Simulation summary

We ran DFT-HSE06 on monoclinic GaAlBP3 (No. 8) and found that its aggregate compressional wave velocity V_P is 7.953 km s⁻¹, its polycrystalline transverse sound velocity is 4.737 km s⁻¹ and its Debye temperature from elastic constants is 605.3 K.

When orthorhombic intermetallic NiFeCo6 (No. 65) is calculated with DFT-PBEsol, the aggregate compressional wave velocity V_P is 6.366 km s⁻¹, the polycrystalline transverse sound velocity is 3.408 km s⁻¹ and the Debye temperature from elastic constants is 517.3 K.

When Y3InN (Pm-3m) is calculated with SevenNet-l3i5 (machine-learned potential), the aggregate compressional wave velocity V_P is 4.824 km s⁻¹, the polycrystalline transverse sound velocity is 2.669 km s⁻¹ and the Debye temperature from elastic constants is 313.5 K.

We ran GFN1-xTB (tight binding) on cubic palladium germanide Pd7Ge (No. 225) and found that its aggregate compressional wave velocity V_P is 3.678 km s⁻¹, its polycrystalline transverse sound velocity is 0.922 km s⁻¹ and its Debye temperature from elastic constants is 126.2 K.

We ran DFT-PBEsol on cubic Sr2CdSeO6 (No. 225) (constrained to the Ba2CdSeO6 lattice) and found that its aggregate compressional wave velocity V_P is 5.003 km s⁻¹, its polycrystalline transverse sound velocity is 2.438 km s⁻¹ and its Debye temperature from elastic constants is 342.0 K.

When MgPt2 (Fd-3m) is calculated with EAM (force field), the aggregate compressional wave velocity V_P is 4.113 km s⁻¹, the polycrystalline transverse sound velocity is 1.928 km s⁻¹ and the Debye temperature from elastic constants is 253.3 K.

We ran DFT-r2SCAN on tetragonal intermetallic MnZn (No. 123) (constrained to the MnAl lattice) and found that its aggregate compressional wave velocity V_P is 4.131 km s⁻¹, its polycrystalline transverse sound velocity is 2.819 km s⁻¹ and its Debye temperature from elastic constants is 384.8 K.

We ran DFT-PBEsol on tetragonal manganese distannide (MnSn2) (No. 123) (remark: not the ground state) and found that its aggregate compressional wave velocity V_P is 3.537 km s⁻¹, its polycrystalline transverse sound velocity is 1.817 km s⁻¹ and its Debye temperature from elastic constants is 217.6 K.

We ran DFT-PBEsol on Fe2CoNi (P4/mmm) and found that its aggregate compressional wave velocity V_P is 5.593 km s⁻¹, its polycrystalline transverse sound velocity is 2.858 km s⁻¹ and its Debye temperature from elastic constants is 431.5 K.

When monoclinic SnGeSi4N8 (No. 6) is calculated with GFN1-xTB (tight binding), the aggregate compressional wave velocity V_P is 7.414 km s⁻¹, the polycrystalline transverse sound velocity is 3.962 km s⁻¹ and the Debye temperature from elastic constants is 579.0 K.

When Cr3Co (Pm-3n) is calculated with PET-OMat-S (machine-learned potential), the aggregate compressional wave velocity V_P is 6.759 km s⁻¹, the polycrystalline transverse sound velocity is 3.634 km s⁻¹ and the Debye temperature from elastic constants is 539.2 K.

When cubic intermetallic RhIn2 (No. 225) is calculated with PET-OMat-S (machine-learned potential), the aggregate compressional wave velocity V_P is 3.910 km s⁻¹, the polycrystalline transverse sound velocity is 1.837 km s⁻¹ and the Debye temperature from elastic constants is 220.3 K.

When L21 TiFe2Ge is calculated with SG4, the aggregate compressional wave velocity V_P is 7.152 km s⁻¹, the polycrystalline transverse sound velocity is 4.129 km s⁻¹ and the Debye temperature from elastic constants is 601.5 K.

When rhombohedral ordered YTe0.5S0.5 (No. 166) is calculated with DFT-PBEsol, the aggregate compressional wave velocity V_P is 4.808 km s⁻¹, the polycrystalline transverse sound velocity is 2.612 km s⁻¹ and the Debye temperature from elastic constants is 300.5 K.

We ran SevenNet-l3i5 (machine-learned potential) on cubic intermetallic V6NiPd (No. 200) and found that its aggregate compressional wave velocity V_P is 5.941 km s⁻¹, its polycrystalline transverse sound velocity is 2.564 km s⁻¹ and its Debye temperature from elastic constants is 363.2 K.

When cubic intermetallic Cu7Cd (No. 225) is calculated with GFN1-xTB (tight binding), the aggregate compressional wave velocity V_P is 3.308 km s⁻¹, the polycrystalline transverse sound velocity is 1.336 km s⁻¹ and the Debye temperature from elastic constants is 184.7 K.

We ran PET-OMat-S (machine-learned potential) on AgCo4MnSe8 (F-43m) and found that its aggregate compressional wave velocity V_P is 4.276 km s⁻¹, its polycrystalline transverse sound velocity is 2.189 km s⁻¹ and its Debye temperature from elastic constants is 272.4 K.

We ran SevenNet-0 (machine-learned potential) on cubic Sc2GeTe4 (No. 227) and found that its aggregate compressional wave velocity V_P is 3.095 km s⁻¹, its polycrystalline transverse sound velocity is 1.224 km s⁻¹ and its Debye temperature from elastic constants is 129.0 K.

When cubic sodium scandium tantalum oxide NaScTa2O6 (No. 225) is calculated with MACE-MPA-0 (machine-learned potential), the aggregate compressional wave velocity V_P is 6.467 km s⁻¹, the polycrystalline transverse sound velocity is 2.979 km s⁻¹ and the Debye temperature from elastic constants is 428.9 K.

When cubic intermetallic LiVPtZn (No. 216) is calculated with DFT-PBEsol, the aggregate compressional wave velocity V_P is 5.016 km s⁻¹, the polycrystalline transverse sound velocity is 2.665 km s⁻¹ and the Debye temperature from elastic constants is 375.9 K.

We ran MACE-MPA-0 (machine-learned potential) on cubic intermetallic MoMnOsZn (No. 216) and found that its aggregate compressional wave velocity V_P is 5.035 km s⁻¹, its polycrystalline transverse sound velocity is 2.397 km s⁻¹ and its Debye temperature from elastic constants is 332.1 K.

We ran MACE-MPA-0 (machine-learned potential) on LiHfCoGe (F-43m) (on the lattice of LiHfIrGe) and found that its aggregate compressional wave velocity V_P is 3.878 km s⁻¹, its polycrystalline transverse sound velocity is 2.309 km s⁻¹ and its Debye temperature from elastic constants is 307.6 K.

When cubic intermetallic USn3 (No. 221) is calculated with MACE-MPA-0 (machine-learned potential) (remark: not the ground state), the aggregate compressional wave velocity V_P is 3.465 km s⁻¹, the polycrystalline transverse sound velocity is 1.623 km s⁻¹ and the Debye temperature from elastic constants is 185.6 K. Measurements on it find a Debye temperature of 196 K (calorimetric, high-temperature limit, from heat capacity above the low-temperature region).

When AgPd4Sn (F-43m) (on the lattice of AgCu4Sn) is calculated with SevenNet-l3i5 (machine-learned potential), the aggregate compressional wave velocity V_P is 6.057 km s⁻¹, the polycrystalline transverse sound velocity is 2.007 km s⁻¹ and the Debye temperature from elastic constants is 278.5 K.